First-principles data

We ran GAM on rhombohedral ordered Si2.5Ge1.5C (#160) and found that its calculated electronic band gap is 0.00 eV.

When tetragonal Sr2RhCdN (#123) (ε = +2% along [001], all other strain components zero) is calculated with MN15-L, the electronic density of states near the Fermi level (within about 0.2 eV) is 0.434 states/eV per atom.